Formula & Symmetry & System & Functional & Remark & EA [eV] \\
\hline
MgZn$_{2}$Te$_{3}$ & #44 & (100)-oriented surface, film thickness 10.9 Å & GGA-PBEsol & - & 3.44 \\
SnGeS$_{2}$Se$_{2}$ & - & two-dimensional (2D) nanosheet & RPBE+D3 & doubtful & 5.31 \\